Computed values

1. ZrVZn [P-4m2]: r2SCAN meta-GGA net magnetic moment 0.00 μB/atom
2. Y2Co3Ni [R-3m]: r2SCAN meta-GGA net magnetic moment 0.52 μB/atom
3. AgAlS2 [P3m1]: r2SCAN meta-GGA net magnetic moment 0.00 μB/atom
4. TiSeF8 [Pna21]: r2SCAN+rVV10 net magnetic moment 0.00 μB/atom
5. In5C3 [Pma2]: r2SCAN meta-GGA net magnetic moment 0.00 μB/atom
6. Co2OBr2 [Fddd]: r2SCAN+rVV10 net magnetic moment 0.00 μB/atom
7. Ag2Cu(SO4)F2 [Cm]: r2SCAN meta-GGA (remark: the magnetic order is undecided) net magnetic moment 0.10 μB/atom
8. tetragonal molybdenum nickel boride: r2SCAN meta-GGA net magnetic moment 0.00 μB/atom
9. MgAlVO4 [Imma]: r2SCAN meta-GGA (remark: the magnetic order is undecided) net magnetic moment 0.00 μB/atom
10. Ga2Sn2O3 [P1]: r2SCAN+rVV10 net magnetic moment 0.00 μB/atom
11. CuGe3 [P6_3/mmc]: r2SCAN meta-GGA net magnetic moment 0.00 μB/atom
12. Li2Ru2Ge2B [Cmcm]: r2SCAN meta-GGA net magnetic moment 0.00 μB/atom
13. SrLaMo [I4/mmm]: r2SCAN meta-GGA (remark: the magnetic order is undecided) net magnetic moment 0.07 μB/atom
14. Sc2NbO5 [P-1]: r2SCAN meta-GGA (remark: the magnetic order is undecided) net magnetic moment 0.04 μB/atom
15. Ba4ZrTi3(BO3)8 [R-3c]: r2SCAN+rVV10 net magnetic moment 0.00 μB/atom
16. Ca2MgO3 [Pmn2_1]: r2SCAN meta-GGA net magnetic moment 0.00 μB/atom
17. Ag4PtSe3 [P3]: r2SCAN+rVV10 net magnetic moment 0.00 μB/atom
18. CaSn2 [R-3m]: DFT (PBEsol) net magnetic moment 0.00 μB/atom
19. MoNi2Si2 [C2/c]: r2SCAN meta-GGA net magnetic moment 0.00 μB/atom
20. RbPaS3 [Cmcm]: HSEsol net magnetic moment 0.00 μB/atom
21. Ba2Fe3O7 [P-42_1m]: r2SCAN meta-GGA net magnetic moment 0.33 μB/atom
22. AuCrF3 [P-1]: r2SCAN+U (remark: the magnetic order is undecided) net magnetic moment 0.01 μB/atom
23. ZnAu3GaSe4 [P2_1]: r2SCAN+rVV10 net magnetic moment 0.00 μB/atom
24. MgB2C6 [P21/c]: r2SCAN meta-GGA net magnetic moment 0.00 μB/atom